[harmonic transition-state theory on optB88-vdW//rev-vdW-DF2] bond cleavage in SiH₄* to yield SiH₃* and H* on Ru(0001) with an acetylacetonate adlayer of 1.9 ligands nm⁻², 1.59 nm² cell, acac: acetylacetonate (remark: the same calculation in rev-vdW-DF2 missed its lab check on clean surfaces' barriers; a bond is so stretched that an adsorbate may be little more than its pieces; may be too fast, as any rise to the separated fragments isn't counted): lg(k_rev/s⁻¹) at 300 °C, site-normalised, unit coverages = 9.6
[transition-state theory on optB88-vdW//r2SCAN+rVV10] amorphous MoO3 with 4.1 OH per nm² (a model of molybdenum's native oxide), carrying the product of Mo(CO)6 → Mo(CO)5* + CO, reaction Mo(CO)5* + H2 → Mo(CO)4(H2)* + CO, supercell area 1.46 nm², p_gas = 10 Pa (remark: not checked against measurements; from a constrained structure, not a true saddle; one patch of a glass that a learned potential made; the precursor's own reaction is doubtful; with estimated vibrations): log10 of the surface reaction rate constant relative to the adsorbed state, k in s⁻¹, T = 250 °C = -1.5
[PBEsol ΔSCF on r2SCAN+rVV10 geometries] hydroxylated (1̄11) face of monoclinic-phase HfO₂ bearing 2.3 terminal and 2.3 bridging OH groups per square nanometer, C atom (bonded to H and 2 C; one of 3 alike) of intact adsorbed pyridine, areal coverage of 0.76 per square nanometer (remark: not checked against measurements): core-level C 1s binding-energy shift (relative to C bonded to H and 2 C in gaseous pyridine, 1.39 and 1.39 Å from its heavy neighbours) = 0.00 eV
[HSE06 on r2SCAN+rVV10 geometries] freestanding (001)-oriented nonpolar Pbcn ZrO₂ thin film with a thickness of 5 cation layers, indices defined for lattice constants 5.0, 5.6, 5.2 Å, nothing adsorbed (remark: not checked against measurements; the Pbcn crystal isn't quite a minimum): E_surf (mean of both faces) = 1.6 J/m², ΔE vs. bulk monoclinic (P21/c) = 687.0 meV per cation, absolute electrostatic potential energy difference between the vacuum regions on either side of the slab = 1.23 eV
[PBEsol ΔSCF on r2SCAN geometries] α-quartz germanium dioxide, nitrogen incorporated on the oxygen sublattice, charge -1, atom: O with 2 Ge at 1.73 to 1.80 Å, 3.0 Å from the defect (remark: such values missed their lab check): O 1s binding energy shift with respect to the pristine bulk = -1.08 eV
[transition-state theory on optB88-vdW//r2SCAN+rVV10] a-SiO₂ (4.1 OH/nm²), reaction O-H* + Ir(acac)3 → O-Ir(acac)2* + Hacac (Ir(acac)3 = tris(acetylacetonato)iridium) at a full inhibitor layer of (dimethylamino)trimethylsilane (bound by SiMe3(NMe2) + H* → SiC3H9* + C2H7N; 2.8 per nm²), supercell area 1.45 nm², p_gas = 10 Pa (remark: not checked against measurements; from a constrained structure, not a true saddle; one patch of a glass that a learned potential made; the slab has a lower form; with estimated vibrations): log10 of the reaction probability per surface collision at 250 °C = -43.4
[optB86b-vdW] 4-layer stack of H-MoTe2 in AbA BaB AbA BaB stacking, anion positions in capital letters, lowest atomic plane first (remark: not checked against measurements): E_VBM − E_vac (top side) = -4.950 eV, E_C − E_vac,top = -4.132 eV
[scalar-relativistic ωB97M-V] isolated system of one neutral magnesium atom and one neutral sulfur atom, lowest electronic state found, relative to the separated-atom limit (remark: not checked against measurements): two-body interaction energy at 0.4 Å separation = 935.7 eV, two-body interaction energy at 0.45 Å separation = 719.9 eV, two-body interaction energy at 0.5 Å separation = 539.5 eV, two-body interaction energy at 0.6 Å separation = 302.6 eV, two-body interaction energy at 0.7 Å separation = 178.8 eV, two-body interaction energy at 0.8 Å separation = 111.6 eV
[HSE06 on r2SCAN geometries] amorphous In-Zn oxide (In:Zn = 2:1), O atom (of a hydroxyl; neighbours Zn at 2.00 Å (which has 4 O), In at 2.18 Å (6 O), In at 2.26 Å (6 O); H at 1.011 Å; 1.01 Å from the defect) at interstitial H (charge +1; as a hydroxyl; nearest metals Zn at 2.3 Å, In at 2.6 Å, In at 2.7 Å, In at 2.8 Å and In at 2.8 Å) (remark: such values missed their lab check; a learned potential made the glass): ¹⁷O quadrupole coupling constant (C_Q) = -3.54 MHz, EFG asymmetry parameter η = 0.66
[PBEsol + Boltzmann transport with a constant mean free path] FeB-type zirconium monosilicide, r2SCAN-optimized geometry with lattice parameters b < c < a (remark: not checked against measurements): transverse ordinary magnetoresistance Δρ/ρ_0 (three-axis mean, B × mean free path = 100 T·nm) = 3.8 %, transverse ordinary magnetoresistance Δρ/ρ_0 (three-axis mean, B × mean free path = 1000 T·nm) = 120 %, three-axis-averaged longitudinal orbital magnetoresistance at Bλ = 100 T·nm = 1.7 %, three-axis-averaged longitudinal orbital magnetoresistance at Bλ = 1000 T·nm = 34 %
[CCSD(T)//ωB97X-D3(BJ)] the gas-phase dissociative ionization e⁻ + AlHI → AlH + I⁺ + 2 e⁻ (remark: not checked against measurements): thermochemical threshold E_th(0 K) = 12.37 eV
[r2SCAN+rVV10] Si(100)-(2×1), with one H on each dimer atom, etch step (*Ge)2(*SiH)SiF + HF(g) + H2O(g) → (*Ge)2SiF2 + *SiH2 + H2O(g) (HF breaking the Si-Si dimer bond, with H2O as the proton's relay; Ge in place of two of the site's Si neighbours), 1.18 nm² cell: ΔZPE of activation from the adsorbed state = -0.05 eV, zero-point contribution to the energy of the transition state above the separated reactants = 0.12 eV, ZPE correction to ΔE_coads of both molecules before reaction = 0.16 eV, ΔE_ZPE for the reaction, from isolated reactants to isolated products = 0.03 eV